First-principles data

| Compound | Symmetry | Theory | Remark | Result |
|---|---|---|---|---|
| Ba35GdGe16O4 | Pm | r2SCAN | the magnetic order is undecided | maximum atomic magnetic moment μ$_{max}$ 6.85 Bohr magnetons; magnetization 0.05 T; absolute DOS spin polarization at E$_F$ 85 %; energetic preference for ferromagnetism over the lowest-lying alternative ordering 2 meV per magnetic atom |
| (001) orthorhombic sodium tantalate surface | Pnma, No. 62 | r2SCAN | - | specific surface energy 1.32 J/m^2 |
| (110) FeAlSi surface | I4mm, No. 107 | r2SCAN | - | adsorption energy E$_{ads}$ of H at the r2SCAN level -0.15 eV; adsorption energy E$_{ads}$ of N at the r2SCAN level -0.22 eV; E$_{ads}$(H) − E$_{ads}$(N) (r2SCAN) 0.07 eV |
| Rb$_2$Co$_3$Ni$_6$In$_6$Sn$_5$ | R$\bar{3}$m, No. 166 | r²SCAN+rVV10 | - | ρ 7.34 g/cm³; E$_{compound}$ − E$_{competing}$ phases 84 meV/atom; DOS at E$_F$ 0.41 per eV per atom |
| CuZn$_2$AlSe$_4$ | I$\bar{4}$2m, No. 121 | r2SCAN | - | bulk modulus 68 GPa |
| Pb$_{31}$Se$_{32}$S | C2/m, No. 12 | HSEsol | - | formation energy per atom -0.55 eV per atom |
| Lu$_2$Ge$_2$O$_7$ (lutetium pyrogermanate) | Pnma, No. 62 | a search for hops corrected in HSE06 (with a learned potential, which alone relaxed some or all structures) | - | copper interstitial migration energy along the most favorable pathway (HSE06) 1.47 eV |
| ordered CsGe$_{0.5}$Si$_{0.5}$ | C2/c, No. 15 | r²SCAN+rVV10 | - | ρ 3.92 g/cm³; E$_{compound}$ − E$_{competing}$ phases 16 meV/atom; E$_{coh}$ 2.86 eV per atom |